formula; symmetry; system; theory; remark; result
NiAgZnBi2; P1; -; r²SCAN+rVV10; -; ΔHf -0.02 eV/atom
AuPdV; C2/c; -; DFT (r2SCAN); -; "maximum magnetic moment on an individual atom 1.94 μB; μ_0M_s 0.00 T; abs((N_↑ − N_↓)/(N_↑ + N_↓)) at EF 0.00 %; energy change from FM to the most stable non-FM ordering -188 meV per magnetic atom"
CFe2HoSi; Cmcm; -; DFT (r2SCAN); 4f moments left out; "maximum magnetic moment on an individual atom 1.81 μB; μ_0M_s 0.00 T; abs((N_↑ − N_↓)/(N_↑ + N_↓)) at EF 0.00 %; energy change from FM to the most stable non-FM ordering -112 meV per magnetic atom"
B4GaMo2Nb; Pmmm; -; a learned potential, on a structure that the potential relaxed and DFT didn't; -; "V_MLIP (MLIP-relaxed geometry, not DFT-relaxed) 10.32 A^3/atom; E_f (MLIP energy and geometry, not DFT-relaxed) -0.494 eV/atom; MLIP energy above competing phases (MLIP-relaxed structure, no DFT relaxation) 49 meV/atom"
LiYZrON2; P3m1; -; r²SCAN+rVV10; -; magnetic moment 0.00 Bohr magnetons per atom
CoGa3Li2Ni6; P-3m1; double counting: fixed, bands: r2scan, kelvin: 600; r²SCAN+DMFT at 600 K with a fixed double counting; -; magnetic-ion contribution to the states at the poorer edge of the DMFT gap (0 if there is no gap or a wide band sets it) 0.00 %
CoRu(0001) surface; P6_3/mmc; -; DFT (r2SCAN); -; surface formation energy 2.30 J/m2
Te2Y; P4/nmm; -; r²SCAN+rVV10; -; magnetic moment 0.00 Bohr magnetons per atom